Q: What does r²SCAN+rVV10 give for Tl$_{5}$K$_{3}$Br$_{8}$ (R$\bar{3}$m, rhombohedral)?
A: The calculated least direct gap is 2.81 eV and the calculated band gap with spin-orbit coupling is 2.29 eV.